Simulation summary

Task: estimate the LAK result for Cs6BiSb (P4/mmm).
Answer: mixing energy relative to Cs3Sb and Cs3Bi in the Fm-3m structure 1.152 meV/atom